Calculations on Hf4AuAgAl6 (space group C2/m) (+1% biaxial strain in the (001) plane) with DFT (PBEsol) yield a calculated band gap of 0.00 eV.

With GW (G₀W₀@PBEsol), we obtain for lithium nitrate (LiNO3) (space group R3m) a calculated band gap of 6.24 eV.

With DFT (PBEsol), we obtain for SnGeS3Se (space group Ima2) (ε_biax = +3% in the (001) plane) a calculated band gap of 0.00 eV.

With DFT (PBEsol), we obtain for zirconium tantalum molybdenum carbide (ZrTa2Mo3C6) (space group P2/m) a calculated band gap of 0.00 eV.